## orthorhombic PaLiKSe3 (space group Cmcm)
r2SCAN+rVV10 results
effective mass of electrons: 6.70 m₀